First-principles data

HSE gives V_O near the orthorhombic Hf0.5Zr0.5O2(100)/amorphous Al2O3 interface (a-Al2O3 side, 3.9 Å from interface 2, site with 3 Al nearest neighbors) (remark: one site in one model; a nearby site is lower; a lower state of another sort isn't counted; includes a wider rearrangement of the stack; not converged with the cell's size; a lower structure may be missing; this method missed its lab check) an E_t − E_V (+2/0, o-Hf0.5Zr0.5O2) of 4.28 eV, a thermodynamic (+2/0) charge-state transition level below the CB minimum of orthorhombic-phase Hf0.5Zr0.5O2 of 1.29 eV, a (+2/0) charge transition level above the a-Al2O3 VBM of 3.95 eV and an E_C − E_t (+2/0, a-Al2O3) of 1.49 eV.